## amorphous InGaZnO4 with a low mass density of 5.24 g cm⁻³, Ga atom (with a share of the trapped electrons; neighbours O at 1.86, 1.89 and 1.95 Å; nearest metal Ga at 2.58 Å; 1.44 Å from the defect) at an O vacancy holding one H (charge -1; as H on metal; the missing O was bonded to 2 Ga and 1 Zn; nearest metals Ga at 1.4 Å, Ga at 1.4 Å, Zn at 1.9 Å, Ga at 3.8 Å and In at 3.8 Å)
r²SCAN results
remark: such values missed their lab check; a learned potential made the glass; metals trap two of the electrons, and in HSE06 such forms are almost never as stable as charge +1
⁷¹Ga QCC (C_Q): -16.3 MHz
quadrupole asymmetry parameter η: 0.62